* Gd2RuCd (space group Fm-3m): DFT (r2SCAN) shear modulus of elasticity 22 GPa, elastic modulus (E) 61 GPa
* Zn3Sb2 (space group C2/m), (111) surface: r2SCAN+rVV10 E_surf 0.48 J m-2
* PdAl₃ (space group P2₁/m): DFT (r2SCAN) density ρ 4.98 g/cm3, formation energy with respect to competing phases 46 meV atom⁻¹, cohesion energy 4.18 eV per atom, DOS at EF 0.28 per eV per atom [measured: PdAl3 (phase not stated): density 4.583 g/cm³ (X-ray)]
* Al₂Hf₅N₃ (space group R3̄m): DFT (r2SCAN) elongation of the Wulff shape 1.26, particle flatness (Wulff model) 1, dominant facet family's share of the equilibrium crystal shape (ECS) area 36 %, weighted surface energy of the Wulff shape 1.94 J m-2, E_form (5 nm NP) -1.083 eV per atom, sphericity Ψ of the equilibrium particle shape 0.93